Calculated properties

r2SCAN+rVV10 run on slab model of the orthorhombic Pca21 ZrO₂ (101) surface (free-standing, 8 cation layers), P ∥ c, 1 H₂O(ads) per face and 1 H⁺ transferred (+ face → − face) per 37 Å² cell (remark: not checked against measurements; the bare film is only metastable; sensitive to the arrangement of H) finished: IP − IP_bare (each from the bulk valence band edge and averaged over both faces) = -0.34 eV